| crystal | space group | system | method | remark | result |
|---|---|---|---|---|---|
| (001)-oriented MnPt$_3$Cu surface | Cmcm, #63 | 7.7 Å slab | r²SCAN | not the ground state | mean distance to the nearest neighbour 2.631 Å; distance between the film's outermost nuclei 6.009 Å; shortest distance between two atoms 2.597 Å |
| Ba2IrO4 | I4/mmm | (001) surface, 13.2 Å film | r²SCAN | - | mean distance to the nearest neighbour 2.228 Å; distance between the film's outermost nuclei 10.78 Å; shortest distance between two atoms 2.012 Å |
| Zr$_2$TiS$_4$Se$_2$ | Cm, #8 | free-standing 2D crystal, 2 monolayers | rVV10 | - | mean distance to the nearest neighbour 2.526 Å; height between the outermost atoms 9.038 Å; mean spacing of the layers 5.937 Å |
| (0001)-oriented ScPt$_2$Zn$_2$Ga$_2$ surface | R-3m, #166 | 6.9 Å slab | r²SCAN | - | mean distance to the nearest neighbour 2.614 Å; distance between the film's outermost nuclei 5.464 Å; shortest distance between two atoms 2.526 Å |
| (001)-oriented NdScGe surface | I4/mmm, #139 | 7.9 Å slab | PBEsol | - | mean distance to the nearest neighbour 2.953 Å; distance between the film's outermost nuclei 5.473 Å; shortest distance between two atoms 2.878 Å |
| La3Y2Au3 | - | (001) film, about 11 Å thick (on the ordered crystal's own axes), with Sc for the outermost Y | PBEsol | - | mean distance to the nearest neighbour 2.897 Å; height between the outermost atoms 9.352 Å; distance from a replaced site to the nearest atom of the rest of the film 2.642 Å |
| ScAu$_5$ | - | film, in (010) orientation,, t ≈ 8 Å, outermost Au atoms replaced with Ni | PBEsol | - | mean distance to the nearest neighbour 2.493 Å; height between the outermost atoms 5.648 Å; distance from a replaced site to the nearest atom of the rest of the film 2.488 Å |
| (110)-oriented ordered AlP$_{0.5}$As$_{0.5}$ surface | I-42d, #122 | 5.9 Å slab | HSE06 | - | mean distance to the nearest neighbour 2.362 Å; distance between the film's outermost nuclei 4.450 Å; shortest distance between two atoms 2.315 Å |
| (001)-oriented LaZnAl surface | C2/m, #12 | 10.9 Å slab | r²SCAN | - | mean distance to the nearest neighbour 2.804 Å; distance between the film's outermost nuclei 8.724 Å; shortest distance between two atoms 2.617 Å |
| (11-20)-oriented Y$_4$PdCu$_2$Zn surface | R-3m, #166 | 4.9 Å slab | r²SCAN | - | mean distance to the nearest neighbour 2.761 Å; distance between the film's outermost nuclei 2.596 Å; shortest distance between two atoms 2.729 Å |
| (100)-oriented MoPd$_3$ surface | I4/mmm, #139 | 3.8 Å slab | r²SCAN | - | mean distance to the nearest neighbour 2.580 Å; distance between the film's outermost nuclei 2.570 Å; shortest distance between two atoms 2.542 Å |
| HfZrTiS6 | Cm | sheet, 1 layer | HSE06+D3 | - | mean distance to the nearest neighbour 2.474 Å; height between the outermost atoms 2.936 Å; lattice constant a 3.567 Å; lattice constant b 18.51 Å |